According to DFT-r2SCAN, PdPtSi2Zr2 (space group Pmn21, #31) has a K_0 of 184 GPa.